Calculated properties

Calculations on brookite (titania) (gap: HSE06, wavelength: 589, thickness: 500) with r2SCAN with independent particles and HSE06's gap, where absorption reaches 1 per μm yield a photon energy at which absorption reaches 1 per μm of 4.09 eV.